{"formula": "Mo", "sg": "Im-3m", "case": "free-standing 1.18 nm thick (111) film, 13 atomic layers, with 5.8 H atoms/nm² adsorbed in an ordered layer on the top face", "xc": "PBEsol on rescaled r²SCAN geometries", "remark": "not checked against measurements", "adsorption energy per H atom (against ½ H2, negative if bound, without zero-point energy) [eV]": -0.69}